Calculated properties

1. Hf1 O4 Si1 (I41/amd), Ba-for-Si substitution: r2SCAN (remark: the spin is unsure) N_unpaired (q = +3) 1, N_unpaired (q = +2) 2, N_unpaired (q = +1) 1, N_unpaired (q = 0) 0.0, N_unpaired (q = -1) 1, N_unpaired (q = -2) 0.0
2. fluorite CeO2, Mn-for-Ce substitution: r2SCAN N_unpaired (q = +3) 0.0, N_unpaired (q = +2) 1, N_unpaired (q = +1) 2, N_unpaired (q = -1) 4, m_loc(Mn), q = +2, PAW-sphere projection 0.95 Bohr magnetons, m_loc(Mn), q = +1, PAW-sphere projection 1.76 Bohr magnetons